formula; space group; case; method; remark; result
ZrHfO4; #7; complex of a substitutional scandium impurity at the hafnium site and an interstitial hydrogen atom (Sc(Hf)–H(i)), M_tot = 1 μ_B at q = +1, M_tot = 0 μ_B at q = 0, metastable state at q = +1; HISS; such values missed their lab check; "E_rel (q = +1, from the q = 0 geometry) 1.35 eV; Huang–Rhys factor for lattice relaxation after the charge-state change 0 → +1, evaluated in charge state +1 35; energy of the effective phonon mode at charge +1, 1D configuration coordinate for the +1/0 transition 34 meV; E_rel (q = 0, from the q = +1 geometry) 1.44 eV; Huang–Rhys factor for lattice relaxation after the charge-state change +1 → 0, evaluated in charge state 0 35; energy of the effective phonon mode at charge 0, 1D configuration coordinate for the +1/0 transition 36 meV"
α-quartz SiO2; #154; complex of a substitutional hafnium impurity at the silicon site and an interstitial fluorine atom (Hf(Si)–F(i)), M_tot = 1 μ_B at q = 0, M_tot = 0 μ_B at q = -1, metastable state at q = 0; DD-r2SCAN; such values missed their lab check; "E_rel (q = 0, from the q = -1 geometry) 1.90 eV; Huang–Rhys factor for lattice relaxation after the charge-state change -1 → 0, evaluated in charge state 0 50; energy of the effective phonon mode at charge 0, 1D configuration coordinate for the 0/-1 transition 33 meV; E_rel (q = -1, from the q = 0 geometry) 2.24 eV; Huang–Rhys factor for lattice relaxation after the charge-state change 0 → -1, evaluated in charge state -1 65; energy of the effective phonon mode at charge -1, 1D configuration coordinate for the 0/-1 transition 31 meV"